First-principles data

Calculations on a neutral N antisite on the P site (site 2 of 3) in AlB5N3P3 (space group Cm) (36-atom cell, from the pure elements) with r2SCAN+D3(BJ) (remark: doubtful: it includes the strain energy of another functional's geometry) yield a defect formation energy of -0.82 eV.